crystal; case; method; remark; result
OH-terminated α-Al₂O₃(0001) with 15.3 bridging OH nm⁻²; band of the scissor of CH2 bonded to C and Zn (one mode per cell) at the reacting site after the step O-SiMe3* + ZnEt2 → O-ZnEt* + SiMe3Et (earlier: SiMe3(NMe2) binds at O-H and loses NMe2 as HNMe2), cell area 1.4 nm²; rev-vdW-DF2; "not checked against measurements; the product may have lower forms"; infrared intensity (per cell, field normal to the surface) 2.1 km/mol
gas-phase dissociation Sb(OH)(OiPr)2⁻ → Sb(OH)(OiPr) + OiPr⁻; -; ωB97M-V//ωB97X-D3(BJ); not checked against measurements; dissociation energy at 0 K 2.01 eV